When the reaction O-H* + GeH4 → O-GeH3* + H2 on amorphous SiO$_{2}$ with 4.1 OH per 100 Å² of surface (1.45 nm² surface unit cell) is calculated with HSE06-D3(BJ)//r²SCAN+rVV10 (remark: r2SCAN+rVV10 missed its lab check on barriers; one patch of a glass that a learned potential made; the slab has a lower form), the TS energy relative to separated reactants is 1.41 eV.